Task: estimate the PET-OMAD-S (machine-learned potential) result for α-Zr [P6$_{3}$/mmc] (uniaxially strained by +1% along [0001], zero transverse strain) (remark: without LO-TO splitting).
Answer: highest Γ-point phonon frequency 155 1/cm